Calculated properties

We ran DFT-PBEsol on GeSi4C in Imm2 (+2.4% uniaxial strain along [010], other dimensions held) and found that its computed band gap is 0.0 eV.